{"compound": "In5AlSb4As2", "space_group": "P3m1, No. 156", "method": "PET-MAD-S 1.6 (machine-learned potential)", "remark": "without LO-TO splitting", "highest Γ-point phonon frequency [cm-1]": 316}
{"compound": "Nb-Ni-Sn compound NbNiSn", "space_group": "F-43m, No. 216", "system": "at 1.5 GPa", "method": "HSE12s", "remark": "without LO-TO splitting", "highest Γ-point phonon frequency [cm-1]": 229}
{"compound": "Ag2TeI6", "space_group": "R-3, No. 148", "method": "DFT (LDA)", "remark": "without LO-TO splitting", "highest Γ-point phonon frequency [cm-1]": 152}
{"compound": "PdIn", "space_group": "P63/mmc", "system": "on the lattice of AuIn", "method": "DFT-HSE06", "remark": "without LO-TO splitting", "highest Γ-point phonon frequency [cm-1]": 167}
{"compound": "Ti-Ir-Rh-In compound TiIrRhIn", "space_group": "I-4m2, No. 119", "system": "+1% (001) biaxial strain", "method": "PET-OMAD-S (machine-learned potential)", "remark": "without LO-TO splitting", "highest Γ-point phonon frequency [cm-1]": 228}
{"compound": "Ag6N2O6SeS", "space_group": "R3, No. 146", "method": "DFT-r2SCAN", "remark": "without LO-TO splitting", "highest Γ-point phonon frequency [cm-1]": 996}
{"compound": "Hf-Al compound HfAl2", "space_group": "Cmmm, No. 65", "method": "DFT-r2SCAN", "remark": "without LO-TO splitting", "highest Γ-point phonon frequency [cm-1]": 333}
{"compound": "CaLa2AlO", "space_group": "P4/mmm", "method": "SevenNet-0 (machine-learned potential)", "remark": "without LO-TO splitting", "highest Γ-point phonon frequency [cm-1]": 240}
{"compound": "SnGe3Si6", "space_group": "I-4m2, No. 119", "system": "ε_[110] = -1%, uniaxial", "method": "DFT-PBEsol", "remark": "without LO-TO splitting", "highest Γ-point phonon frequency [cm-1]": 469}
{"compound": "AgHBrI", "space_group": "Pm, No. 6", "method": "DFT-r2SCAN", "remark": "without LO-TO splitting", "highest Γ-point phonon frequency [cm-1]": 2250}
{"compound": "AuAlS2", "space_group": "P63/mmc", "method": "PET-OMat-S (machine-learned potential)", "remark": "without LO-TO splitting", "highest Γ-point phonon frequency [cm-1]": 483}
{"compound": "magnesium tin selenide (MgSn4Se5)", "space_group": "R-3m, No. 166", "system": "+0.5% (0001) biaxial strain", "method": "DFT-r2SCAN", "remark": "without LO-TO splitting", "highest Γ-point phonon frequency [cm-1]": 229}
{"compound": "Ga-Au-Bi compound GaAuBi2", "space_group": "R3m, No. 160", "system": "at 6 GPa", "method": "PET-MAD-S 1.6 (machine-learned potential)", "remark": "without LO-TO splitting", "highest Γ-point phonon frequency [cm-1]": 207}
{"compound": "YPd2In", "space_group": "P63/mmc", "system": "at 9 GPa", "method": "DFT-HSE06", "remark": "without LO-TO splitting", "highest Γ-point phonon frequency [cm-1]": 200}
{"compound": "Y-Ru-Pd-Zn compound Y2RuPdZn", "space_group": "Imm2, No. 44", "method": "DFT-r2SCAN", "remark": "without LO-TO splitting", "highest Γ-point phonon frequency [cm-1]": 222}
{"compound": "La4CuIn3", "space_group": "Pmm2", "system": "-1% uniaxial strain along [010]", "method": "DFT-r2SCAN", "remark": "without LO-TO splitting", "highest Γ-point phonon frequency [cm-1]": 159}